Formula, System, Method, Remark, Gain of s electrons in the atom's sphere (relative to the same atom without the defect)
"InGaZnO4 (amorphous, quench rate = 3 K/ps)", "Ga atom (with a share of the trapped electrons; neighbours O at 1.84, 1.89 and 1.90 Å; nearest metal In at 2.60 Å; 2.03 Å from the defect) at an O vacancy holding one H (charge -1; as H on metal; the missing O was bonded to 1 Ga and 3 Zn; nearest metals Zn at 2.0 Å, Ga at 2.0 Å, In at 2.1 Å, Zn at 2.8 Å and Ga at 2.9 Å)", r2SCAN meta-GGA, "a learned potential made the glass; metals trap two of the electrons, and in HSE06 such forms are almost never as stable as charge +1", 0.08